Computed values

* CaLa2Hg3 in P4/mmm: r2SCAN+D3(BJ) formation energy -0.61 eV per atom
* tetragonal ordered WRu$_3$Al$_{0.5}$Ga$_{1.5}$ in I4mm, #107: r2SCAN meta-GGA formation energy -0.34 eV per atom
* tetragonal Sc$_4$Gd in I4/mmm, #139: DFT (PBEsol) (remark: not the ground state) formation energy 0.05 eV per atom
* LaIn2NC2 in P-3m1: MACE-MPA-0 (machine-learned potential) formation energy 0.65 eV per atom
* tetragonal KCs$_2$OI in P4/mmm, #123: HSE06 hybrid DFT formation energy -1.25 eV per atom
* monoclinic AuAg$_3$CsRbP$_2$ in Cm, #8: PET-OMat-S (machine-learned potential) formation energy -0.28 eV per atom
* rhombohedral La$_2$SbTe in R3m, #160: r2SCAN meta-GGA formation energy -1.65 eV per atom
* tetragonal NbGeAs in P4/nmm, #129: HSE06 hybrid DFT (remark: doubtful: it includes the strain energy of another functional's geometry) formation energy -0.57 eV per atom
* cubic Hf$_3$Te in Pm$\bar{3}$m, #221: DFT (PBEsol) formation energy -0.20 eV per atom
* tetragonal CuTlSe in P4/nmm, #129: rVV10 formation energy -0.19 eV per atom [experiment: formation enthalpy = -81.37 kJ/mol, or -0.2811 eV/atom (298 K, EMF)]
* tetragonal TaBiS$_4$ in I4$_1$/a, #88: DFT (PBEsol) formation energy -0.54 eV per atom
* orthorhombic ordered K$_{0.25}$Rb$_{0.25}$Li$_{0.5}$I in Amm2, #38: PET-MAD-S 1.6 (machine-learned potential) formation energy -1.67 eV per atom
* Ca2As3PN8 in P1: r2SCAN meta-GGA formation energy -0.33 eV per atom
* trigonal Ti$_4$Mg$_2$CN in P$\bar{3}$m1, #164: HSE06 hybrid DFT formation energy -0.78 eV per atom
* orthorhombic ZnNiRuSc in Pmmm, #47: PET-OMat-S (machine-learned potential) formation energy -0.35 eV per atom
* monoclinic ordered Ti$_2$Mg$_{0.25}$Cd$_{0.75}$ in C2/m, #12: PET-MAD-S 1.6 (machine-learned potential) formation energy -0.08 eV per atom